Simulation summary

trigonal ScCuSe2 [P3m1, #156] by r²SCAN -> calculated band gap 0.9 eV
orthorhombic YMnGe [Pnma, #62], neutral Mn vacancy (V_Mn), 24-atom cell, from the pure elements by PET-OMat-S (machine-learned potential) -> formation energy 0.6 eV
CdI2 [R-3m], sheet, 2 layers by HISS -> electron affinity 3.6 eV
tetragonal Fe5CoNi4 [P4/mmm, #123], substitutional Li impurity at the Ni site (Li_Ni) (site 2 of 2), 12.5% Li by GGA-PBEsol -> lattice constant a 2.470 Å, lattice constant c 17.72 Å, mean distance from the doped site to its 12 nearest neighbours 2.499 Å, change in volume per atom 0.429 %
monoclinic Mg3La4Co2 [P2/m, #10] by GGA-PBEsol -> calculated band gap 0.0 eV
orthorhombic WV2IrO8 [Imm2, #44] by MACE-MPA-0 (machine-learned potential) (remark: doubtful: it relaxed to a cell whose proportions differ from the given one's by over 8%) -> bulk modulus 181 GPa
monoclinic ordered MgPbS1.5Se0.5 [Pm, #6], substitutional Cl impurity at the S site (Cl_S) (site 3 of 3), 1 in 12 by DFT-LDA -> substitution energy 0.2 eV
tetragonal Ca4PtAu [P4/mmm, #123] by DFT-LDA -> density of states within about 0.2 eV of the Fermi level 0.432 states/eV per atom
triclinic Gd2CuS2Te2O14 [P-1, #2], neutral O vacancy (V_O) (site 3 of 7), 42-atom cell by HSE (remark: doubtful) -> calculated widest gap near the Fermi level 3.637 eV
tetragonal V5S4 [I4/m, #87] by r²SCAN -> density of states within about 0.4 eV of the Fermi level 0.562 states/eV per atom
monoclinic HfSnPtSe6 [Cm, #8] by r²SCAN+D3(BJ) -> lattice constant a 14.09 Å, lattice constant b 3.761 Å, lattice constant c 8.585 Å
tetragonal SrPdAuSn2 [P4/nmm, #129], (100)-oriented surface, 9.3 Å film by HSE -> work function 4.0 eV